Simulation summary

Formula, Symmetry, Functional, Result
"high-k/metal gate stack of HfN, 1.8 nm HfO₂ and 0.7 nm interfacial SiO₂ with 1 Zr at the cap plane, 3 atom(s) missing from the O plane and 4 missing from the contact plane", -, PBE, work of separation 8.01 J m-2
"Pt overlayer on Re/Ir(111) (+2% applied strain, 50 °C)", -, VASP (RPBE), lowest exchange energy Eex with the second layer 0.61 eV; ΔE for CO adsorption -1.13 eV; C–O stretch frequency of on-top CO 2066 cm⁻¹
LaAgTe₂, "P3m1, #156", r²SCAN+rVV10, computed band gap Eg 1.62 eV
"SnS with a SnSe content of 50% and thallium doping of 10^18.6 cm⁻³, for a growth temperature of 300 °C and an anion share of 1", -, VASP (PBEsol with hybrid band edges), log10 of the p-type carrier density in 1/cm³ 18.62; acceptor transition level relative to the VBM 0.00151 eV; decimal logarithm of the solubility in atoms per cubic centimetre 19.99; dopant supersaturation -0.352 eV